Calculated properties

DFT (r2SCAN) predicts that an O atom (bonded to 2 In, 1 Ga and 1 Zn; 3.44 Å from the defect) at interstitial H (charge -1; as a hydroxyl; nearest metals Ga at 2.3 Å, Zn at 2.6 Å, Ga at 2.7 Å, Ga at 3.0 Å and In at 3.6 Å) in reduced-density amorphous InGaZnO4 (ρ = 5.24 g cm⁻³) (remark: not checked against measurements; a learned potential made the glass; metals trap two of the electrons, and in HSE06 such forms are almost never as stable as charge +1; without the cell's charged background, about 0.2 eV higher per unit of positive charge; with the core hole its sign may differ) has an initial-state O 1s binding energy relative to the average for oxygen in the defect-free film of -0.16 eV and a change in the atom's initial-state O 1s binding energy on introducing the defect of 0.05 eV.